We ran GGA-PBEsol on Ti3Ni3Ge2Si (space group P-62m, No. 189) (remark: without LO-TO splitting) and found that its maximum zone-center phonon frequency (no LO-TO splitting) is 394 cm⁻¹.
We ran GGA-PBEsol on Nb3PdS6 (space group R-3) (remark: without LO-TO splitting) and found that its maximum zone-center phonon frequency (no LO-TO splitting) is 375 cm⁻¹.